Computed values

Crystal & Symmetry & System & Method & Mean change in bond length after relaxation, relative to the as-cut structure [%] & Maximum wire width measured from nucleus to nucleus [Å] \\
\hline
purple plague (AuAl2) & #225 & isolated [110] wire in vacuum, 1.16 nm in diameter,, 25 atoms per unit cell, composition Al16Au9 & r2SCAN & -1.2 & 11.5 \\